Simulation summary

## trigonal elemental selenium (#154)
DFT (r2SCAN) results
bulk modulus: 14 GPa
expt.: bulk modulus = 8.3 GPa (298 K)

## hexagonal MoS₂Te₂W (#187), P = 6 GPa
PBE+D3(BJ) results
volume: 18.8 Å³/atom

## trigonal MgS₃Zn₂ (#156)
DFT-LDA results
volume: 19.9 Å³/atom

## orthorhombic S₅TaV (#25), [100], [010] shear strain component = +0.75%
DFT-LDA results
computed band gap: 0.00 eV

## rhombohedral ordered Mg₀.₅Zn₀.₅Se (#160), (0001)-plane biaxial strain: +0.75%
HSE06@PBE results
computed smallest direct gap: 2.712 eV

## Ge5Si (P3m1), +2% biaxial strain in the (0001) plane
DFT (PBEsol) results
remark: without LO-TO splitting
top optical phonon: 381 cm-1

## tetragonal BaO₉Sn₃Sr₂ (#123), +0.8% [110] uniaxial strain
rigid-ion Morse (force field) results
energy relative to the unstrained cell: 0.623 meV/atom
uniaxial stress, positive in tension: 1.823 GPa

## TaTiC (P-3m1)
MACE-MPA-0 (machine-learned potential) results
lowest optical phonon at the zone centre (negative if imaginary): 52.97 cm⁻¹

## orthorhombic AlBi₂FeO₆ (#25), (001)-plane biaxial strain: -1%
rev-vdW-DF2 results
remark: not the ground state
largest spin moment on one atom: 3.892 μB
energy relative to the unstrained cell: 2.215 meV/atom
mean in-plane stress, positive in tension: -2.654 GPa

## InSbCl3I3 (P3)
PBE+D3(BJ) results
energy of formation: -0.89 eV/atom

## monoclinic LuO₁₄Ta₂Y₅ (#12)
HSE06@PBE results
computed smallest direct gap: 5.300 eV

## hexagonal Na₃As (trisodium arsenide) (#194)
DFT (PBE) results
remark: without LO-TO splitting
top optical phonon: 215 cm-1

## monoclinic Al₃N₆Sc₂Y (#12)
DFT (PBEsol) results
remark: without LO-TO splitting
top optical phonon: 696 cm-1

## monoclinic HfSi₈TaTiV (#8), +1% [010] uniaxial strain
DFT (PBEsol) results
longest distance from Si to its first shell of neighbours: 2.860 Å
mean transverse strain: -0.323 %

## Hf3V2S2Se8 (P3m1), +1.6% uniaxial strain along [1-100]
PBE+D3(BJ) results
volume: 21.7 Å³/atom

## tetragonal Co₃Fe₄Pd (#123)
EAM (force field) results
lowest optical phonon at the zone centre (negative if imaginary): 82.01 cm⁻¹